Relaxed structures from a DFT study of Te on As's site next to Zn on Ga's site in GaAs (F-43m)

They can include metastable forms, forms that only their symmetry keeps from distorting, and reference structures, such as a clean host or a free molecule. Many lattices were held, and may come from another functional. Learned potentials proposed many of the starting structures, and made any amorphous part.

A supercell with the defect (107 As, 107 Ga, 1 Te and 1 Zn atoms), relaxed in r2SCAN:
216
Lattice="0 0 -17.0037 17.0042 0 0 0 -17.0043 0" pbc="T T T"
Ga 2.841 -14.173 -16.999
Ga 8.492 -14.156 -16.975
Ga 5.674 -11.332 -16.999
Ga 14.156 -8.492 -16.975
Ga 0.005 -5.663 -17
Ga 11.332 -5.674 -16.999
Ga 2.838 -2.838 -17.001
Ga 14.173 -2.841 -16.999
Ga 0.023 -0.023 -16.996
Ga 5.663 -0.005 -17
Ga 14.285 -14.285 -16.895
Zn 11.203 -11.204 -16.869
As 1.42 -15.589 -15.584
As 7.076 -15.595 -15.585
As 12.738 -15.605 -15.557
As 4.253 -12.752 -15.585
As 9.904 -12.759 -15.573
As 15.605 -12.738 -15.557
As 1.417 -9.918 -15.585
As 7.093 -9.919 -15.587
As 12.758 -9.904 -15.573
As 4.252 -7.085 -15.585
As 9.919 -7.093 -15.587
As 15.595 -7.076 -15.585
As 7.085 -4.252 -15.585
As 12.752 -4.253 -15.585
As 1.42 -4.25 -15.584
As 4.249 -1.42 -15.584
As 9.918 -1.417 -15.585
As 15.588 -1.42 -15.584
Ga 0.015 -14.172 -14.154
Ga 5.667 -14.172 -14.165
Ga 11.308 -14.155 -14.16
Ga 8.496 -11.36 -14.163
Ga 2.837 -11.336 -14.169
Ga 14.155 -11.307 -14.16
Ga -0.001 -8.499 -14.167
Ga 5.675 -8.507 -14.174
Ga 11.361 -8.496 -14.164
Ga 2.837 -5.67 -14.168
Ga 8.507 -5.675 -14.174
Ga 14.172 -5.667 -14.165
Ga 0.003 -2.836 -14.166
Ga 5.67 -2.837 -14.168
Ga 11.336 -2.837 -14.169
Ga 2.836 -0.003 -14.166
Ga 8.5 0.001 -14.166
Ga 14.172 -0.014 -14.154
As 4.25 -15.589 -12.751
As 15.587 -15.587 -12.75
As 12.751 -12.751 -12.754
As 4.252 -9.918 -12.753
As 9.919 -9.919 -12.762
As 1.418 -7.084 -12.752
As 7.086 -7.086 -12.754
As 4.252 -4.252 -12.752
As 9.917 -4.252 -12.753
As 15.589 -4.25 -12.751
As 1.417 -1.417 -12.751
As 7.084 -1.418 -12.752
As 9.918 -15.595 -12.744
As 1.424 -12.751 -12.746
As 7.073 -12.754 -12.741
As 15.595 -9.918 -12.744
As 12.754 -7.073 -12.741
As 12.751 -1.424 -12.746
Ga 2.837 -14.172 -11.332
Ga 8.498 -14.172 -11.335
Ga 14.166 -14.166 -11.338
Ga 0.005 -11.333 -11.33
Ga 5.663 -11.337 -11.33
Ga 11.332 -11.332 -11.341
Ga 2.836 -8.501 -11.337
Ga 8.507 -8.507 -11.342
Ga 14.172 -8.498 -11.335
Ga 0.002 -5.668 -11.335
Ga 5.67 -5.67 -11.338
Ga 11.337 -5.663 -11.33
Ga 2.836 -2.836 -11.335
Ga 8.501 -2.836 -11.337
Ga 14.172 -2.837 -11.332
Ga 0.001 -0.001 -11.334
Ga 5.668 -0.002 -11.335
Ga 11.333 -0.005 -11.33
As 1.417 -15.588 -9.918
As 7.083 -15.589 -9.918
As 12.753 -15.588 -9.92
As 4.249 -12.753 -9.917
As 9.917 -12.752 -9.921
As 15.588 -12.753 -9.92
As 1.42 -9.917 -9.917
As 7.085 -9.917 -9.921
As 12.752 -9.917 -9.921
As 4.252 -7.084 -9.92
As 9.917 -7.085 -9.921
As 15.589 -7.083 -9.918
As 1.418 -4.251 -9.918
As 7.084 -4.252 -9.92
As 12.753 -4.249 -9.917
As 4.251 -1.418 -9.918
As 9.917 -1.42 -9.917
As 15.588 -1.417 -9.918
Ga 0 -14.17 -8.505
Ga 5.665 -14.172 -8.505
Ga 11.331 -14.172 -8.508
Ga 2.838 -11.334 -8.505
Ga 8.501 -11.335 -8.505
Ga 14.172 -11.331 -8.508
Ga 0.003 -8.499 -8.504
Ga 5.67 -8.501 -8.504
Ga 11.336 -8.501 -8.505
Ga 2.836 -5.668 -8.503
Ga 8.501 -5.67 -8.504
Ga 14.172 -5.665 -8.505
Ga 0.001 -2.834 -8.501
Ga 5.668 -2.835 -8.503
Ga 11.334 -2.838 -8.505
Ga 2.834 -0.001 -8.501
Ga 8.499 -0.003 -8.504
Ga 14.17 0 -8.505
As 4.25 -15.588 -7.085
As 9.916 -15.588 -7.088
As 15.588 -15.588 -7.087
As 1.426 -12.755 -7.094
As 7.077 -12.751 -7.092
As 12.752 -12.752 -7.094
As 4.249 -9.917 -7.088
As 9.917 -9.917 -7.086
As 15.588 -9.916 -7.088
As 1.417 -7.083 -7.085
As 7.084 -7.084 -7.086
As 12.751 -7.077 -7.092
As 4.251 -4.251 -7.085
As 15.588 -4.25 -7.085
As 9.917 -4.249 -7.088
As 1.417 -1.417 -7.084
As 7.083 -1.417 -7.085
As 12.755 -1.426 -7.094
Ga 2.837 -14.17 -5.668
Ga 8.487 -14.172 -5.682
Ga 14.167 -14.167 -5.684
Ga 0.023 -11.329 -5.69
Ga 5.663 -11.333 -5.673
Ga 11.339 -11.339 -5.678
Ga 2.836 -8.499 -5.67
Ga 8.499 -8.499 -5.666
Ga 14.172 -8.486 -5.683
Ga 0.001 -5.667 -5.669
Ga 5.668 -5.668 -5.669
Ga 11.333 -5.663 -5.673
Ga 2.834 -2.834 -5.668
Ga 8.499 -2.836 -5.67
Ga 14.17 -2.837 -5.668
Ga 0 0 -5.668
Ga 5.667 -0.001 -5.669
Ga 11.329 -0.023 -5.69
As 1.419 -15.588 -4.252
As 7.082 -15.587 -4.251
As 12.762 -15.619 -4.283
As 4.252 -12.753 -4.252
As 15.619 -12.762 -4.283
As 9.889 -12.737 -4.27
As 1.42 -9.917 -4.252
As 7.076 -9.918 -4.259
As 12.737 -9.889 -4.271
As 4.25 -7.083 -4.253
As 9.918 -7.076 -4.259
As 15.587 -7.082 -4.251
As 1.417 -4.25 -4.252
As 7.083 -4.25 -4.253
As 12.753 -4.252 -4.252
As 4.251 -1.417 -4.252
As 9.916 -1.42 -4.252
As 15.588 -1.419 -4.252
Ga 11.227 -14.286 -2.95
Ga 14.285 -11.226 -2.95
Ga 0.016 -14.167 -2.83
Ga 5.671 -14.167 -2.83
Ga 2.841 -11.332 -2.836
Ga 8.492 -11.308 -2.819
Ga 0.015 -8.487 -2.835
Ga 5.668 -8.498 -2.835
Ga 11.308 -8.492 -2.819
Ga 2.837 -5.665 -2.835
Ga 8.498 -5.668 -2.835
Ga 14.167 -5.67 -2.83
Ga 0.001 -2.837 -2.833
Ga 5.665 -2.837 -2.835
Ga 11.332 -2.841 -2.836
Ga 2.838 -0.001 -2.833
Ga 8.487 -0.015 -2.835
Ga 14.167 -0.016 -2.83
As 4.252 -15.588 -1.417
As 9.889 -15.606 -1.402
As 15.62 -15.62 -1.425
As 1.426 -12.752 -1.416
As 7.085 -12.752 -1.416
Te 12.747 -12.747 -1.411
As 4.253 -9.918 -1.416
As 9.905 -9.905 -1.423
As 15.606 -9.889 -1.402
As 1.424 -7.078 -1.415
As 7.074 -7.074 -1.418
As 12.752 -7.085 -1.416
As 9.918 -4.253 -1.416
As 15.588 -4.252 -1.417
As 4.25 -4.25 -1.417
As 1.426 -1.426 -1.419
As 7.078 -1.424 -1.415
As 12.752 -1.426 -1.416
Ga 0.01 -11.339 -0.003
Ga 2.838 -8.502 0.001
Ga 8.497 -8.497 -0.023
Ga 5.663 -5.663 0
Ga 8.502 -2.838 0.001
Ga 11.34 -0.01 -0.002
